Simulation summary

compound, space group, case, method, remark, net unpaired spin on all indium atoms combined [electrons], net unpaired spin on all oxygen atoms combined [electrons], net unpaired spin on all zinc atoms combined [electrons]
bixbyite diindium trioxide, Ia-3, "Zn on the In site, charge +1, spin 1, on the In site with 6 O at a mean 2.19 Å, about C2 symmetry", DD-PBE0 on HSE06 geometries, "a lower, rearranged state exists", -0.05, 2.04, 0.01